{"formula": "decomposition of surface-bound SiH4 to surface-bound SiH3 and H on Mo(110) with 5.3 coadsorbed Cl atoms per nm²", "case": "lateral cell area: 1.12 nm²", "xc": "rev-vdW-DF2", "remark": "this method missed its lab check on clean surfaces' barriers; the layer rearranges into a higher form than its reference, and a lower one may exist", "E_a of the reverse step, with the products adsorbed apart as the reference [eV]": 0.56, "transition-state energy referenced to the vapor-phase reactant [eV]": -1.61}